Computed values

1. MgVPd2 (P4/mmm, tetragonal): DFT-r2SCAN product of resistivity and electron mean free path along the least favourable axis 25.2 ×10⁻¹⁶ Ω m²
2. LaMgSb2 (P4/nmm, tetragonal), 121Sb Mössbauer effect: r2SCAN+rVV10 mean isomer shift δ with respect to InSb 0.06 mm/s